First-principles data

* AlAs, O_i diffusion, zinc-blende, q=-2: RPA+ on r²SCAN's orbitals migration barrier (in all three dimensions) 2.47 eV
* brookite TiO2 (Pbca), (001) surface, ending in O over O and Ti: r2SCAN meta-GGA computed gap at face 2.74 eV